Ni2Mn3O8 (C2/m), start: HSE06 by spin-polarised G0W0 from HSE06 => margin from the conduction edge up to the lowest empty d level by G0W0 from HSE06 0.00 eV